First-principles data

A missing O atom next to the H interstitial (V_{O}–H_{i}) in monoclinic ZrO2 [P2_1/c, #14] (charge state +1, 3-fold coordinated O site, C1 symmetry) was studied in PBEsol at r²SCAN's lattice (remark: the H fills the vacancy), where its average distance between the defect H atom and 3 neighboring Zr atoms equals 2.175 angstrom.